First-principles data

1. gaseous Co(CO)2(NO)(NMe3), name: dicarbonyl(nitrosyl)(trimethylamine)cobalt: ωB97M-V//ωB97X-D3(BJ) (remark: spin-contaminated) Co 3d share of the extra electron's orbital in the fragmented anion 82 %, Co 4s share of the extra electron's orbital in the fragmented anion 8 %, root-mean-square radius of the extra electron's orbital in the fragmented anion 1.1 Å